Calculated properties

MoCl5* → MoCl4* + Cl* on Mo(110) already carrying 10.7 × 10¹⁴ O adatoms/cm², in-plane cell area 1.12 nm² by rev-vdW-DF2 (remark: this method missed its lab check on clean surfaces' barriers; the layer has a lower arrangement that the search missed; the layer rearranges into a higher form than its reference, and a lower one may exist; further bonds break past the saddle) -> transition-state energy referenced to the vapour-phase reactant -2.10 eV
non-crystalline HfO2 carrying 6.7 OH per nm² of surface, N atom (bonded to 2 C and Zr, and to Hf of the surface) of intact adsorbed ZrCp(NMe2)3, surface coverage 0.84 nm⁻² by HSE06 ΔSCF on r2SCAN+rVV10 geometries (remark: not checked against measurements; one small patch, and a learned potential made the glass; a bond of the surface opens) -> ΔBE(N 1s) relative to N bound to 2 C and Zr in CpZr(NMe2)3 vapor -0.27 eV
missing oxygen atom in amorphous Ga-Zn oxide with an Ga-to-Zn atomic ratio of 5:1, structure 2, 174 atoms per cell, E_F = E_C, μ = ½E(O2) by DFT (r2SCAN) (remark: a learned potential made the glass; not checked against measurements) -> E_form (q = +2, most stable site) 3.26 eV, E_form (q = 0, most stable site) 3.12 eV
Si3N4 (amorphous, surface F: 4.3 nm⁻², surface NH: 4.3 nm⁻²), etch step (*N)2SiF2 + CF4(g) → (*N)SiF3 + *N(CF3) (CF4 breaking the Si-N back bond; once the site has reacted with 1 HF), cleavage of the 1.72 Å bond of the Si initially coordinated by F at 1.58 and 1.58 Å and N at 1.72 and 1.74 Å, cell area 1.16 nm² by r2SCAN+rVV10 (remark: one patch of a glass that a learned potential made; one site of one small amorphous model; the surface is metastable, as it has a lower form) -> Hirshfeld partial charge on the reacting silicon in the transition state 0.51 e, Hirshfeld partial charge on the reacting carbon in the transition state 0.39 e, Hirshfeld partial charge on the reacting fluorine in the transition state -0.19 e